{"compound": "BaZrSi3O9", "space_group": "P-6c2", "system": "at 300 K", "method": "r²SCAN", "phonon frequency below which 50% of the heat is carried [1/cm]": 52, "phonon frequency below which 90% of the heat is carried [1/cm]": 302}
{"compound": "MnScIrO6", "space_group": "P-31c, No. 163", "system": "600 K", "method": "r2SCAN+U", "phonon frequency below which 50% of the heat is carried [1/cm]": 85, "phonon frequency below which 90% of the heat is carried [1/cm]": 247}
{"compound": "RhAsS", "space_group": "P213, No. 198", "system": "600 K", "method": "r²SCAN", "phonon frequency below which 50% of the heat is carried [1/cm]": 89, "phonon frequency below which 90% of the heat is carried [1/cm]": 147}
{"compound": "GeSi64", "space_group": "P-43m, No. 215", "system": "600 K", "method": "r²SCAN", "phonon frequency below which 50% of the heat is carried [1/cm]": 125, "phonon frequency below which 90% of the heat is carried [1/cm]": 270}
{"compound": "Cu2CdGeTe3Se", "space_group": "Cm, No. 8", "system": "300 K", "method": "r2SCAN+rVV10", "phonon frequency below which 50% of the heat is carried [1/cm]": 26, "phonon frequency below which 90% of the heat is carried [1/cm]": 71}
{"compound": "Mn2PtSe6", "space_group": "C2/m, No. 12", "system": "600 K", "method": "r2SCAN+rVV10", "phonon frequency below which 50% of the heat is carried [1/cm]": 51, "phonon frequency below which 90% of the heat is carried [1/cm]": 103}
{"compound": "MgBeSn2P4", "space_group": "I-4, No. 82", "system": "300 K", "method": "r²SCAN", "phonon frequency below which 50% of the heat is carried [1/cm]": 49, "phonon frequency below which 90% of the heat is carried [1/cm]": 103}
{"compound": "ZnCo2S4", "space_group": "Fd-3m", "system": "at 600 K", "method": "r²SCAN", "phonon frequency below which 50% of the heat is carried [1/cm]": 72, "phonon frequency below which 90% of the heat is carried [1/cm]": 186}